Computed values

Within HSE06 hybrid DFT, an ultrathin sheet of AgPb<sub>4</sub>O<sub>4</sub>Cl (-0.5% biaxial strain in its plane) is found to have a calculated electronic band gap of 3.85 eV.